DFT-r2SCAN run on K2CoH7 [Cmcm], no spin finished: E_form = -0.18 eV/atom
r2SCAN+U run on MgCoFe₄O₈ [R3m] finished: E_form = -1.84 eV/atom
DFT-r2SCAN run on GdMg2Ag4 [I4/mmm] finished: mean atomic volume = 19.9 A^3/atom
HSEsol run on Be₃Se₂S [Cmc2₁] finished: total magnetic moment per atom = 0.00 Bohr magnetons per atom